Simulation summary

| formula | space group | theory | compression modulus [GPa] |
|---|---|---|---|
| V5Rh4Pd | P4/mmm | DFT-HSE06 | 255 |
| ordered Zr0.5Ti0.5As | P-3m1 | DFT-r2SCAN | 125 |
| ScZrCoZn | F-43m | MACE-MPA-0 (machine-learned potential) | 106 |
| ZnHfO3 | R-3 | DFT-PBEsol | 171 |